DFT results

At the r2SCAN with half a core hole level, an O atom (of a hydroxyl; neighbours Ga at 1.94 Å (which has 4 O), Zn at 2.04 Å (4 O); H at 0.970 Å; 0.97 Å from the defect) at interstitial H (charge +1; as a hydroxyl; nearest metals Ga at 2.5 Å, Zn at 2.5 Å, In at 3.0 Å, Ga at 3.4 Å and In at 3.4 Å) in amorphous phase of In-Ga-Zn-O with 1:4:1 cation stoichiometry (1 eV broadening, energy scale calibrated to ZnO's measured peak) (remark: such values missed their lab check; a learned potential made the glass) shows an E_onset (O K-edge, σ = 0.25 Mb) of 534.08 eV, a centroid energy of the O K-edge absorption spectrum between 528 and 548 eV of 540.07 eV, an O K-edge XANES peak energy (peak 1 of 2) of 537.6 eV and a hν at the 2nd of 2 O K-edge absorption maxima of 539.9 eV.